DFT results

crystal, symmetry, case, observed, functional, remark, result
HfTiRuN3, P3m1, -, -, DFT-PBE, -, density 9.823 g/cm³; mean distance to the nearest neighbour 2.163 Å; lattice constant a 3.206 Å; lattice constant c 7.018 Å; mean distance from the Ru site to its 6 nearest neighbours 2.138 Å
Cs2HgS, Fm-3m, -, -, PET-OMAD-S+D3(BJ) (machine-learned potential), -, lowest optical phonon at the zone centre (negative if imaginary) 54.36 cm⁻¹
Ga2AlPAs2, Imm2, +1% biaxial strain in the (001) plane, -, DFT-PBE, -, volume 22.9 Å³/atom
AlIn3O6, R-3, R3 order with 12% unlike pairs, -, DFT (r2SCAN), -, mean electron mass 0.23 m_e
LiNi6Ge4, R-3m, -, -, DFT-PBE, -, volume 12.6 Å³/atom
Sb2Te3 (antimony telluride), -, isolated sheet, -, DFT (LDA), -, mean distance to the nearest neighbour 2.895 Å; height between the outermost atoms 6.480 Å; lattice constant a 4.198 Å; lattice constant b 10.29 Å; mean distance from the Te site to its first shell of neighbours 3.030 Å
Al2AsP, P3m1, +3% biaxial strain in the (10-10) plane, -, HSE06@PBE, -, calculated band gap 1.98 eV
Cd3HgTe4, Pm, +1.5% uniaxial strain along [010], "Cd0.75Hg0.25Te (alloy, F-43m): optical gap 1.03 eV (film, electrodeposited, annealed at 300 C, optical absorption)", HSE06@PBE, -, calculated band gap 0.83 eV
In2PAs, P3m1, P3m1 order with 33% unlike pairs, -, PET-MAD-S 1.6+D3(BJ) (machine-learned potential), -, energy of formation -0.36 eV/atom
Ag3ClBr2, P-3m1, -, -, DFT-PBE, -, volume 24.0 Å³/atom
MoVN2, P4/mmm, -, -, AM05, doubtful, net moment 0.00 μB/atom
SiMoN2Cl4, Amm2, -, -, GLLB-SC, -, mean electron mass 1.52 m_e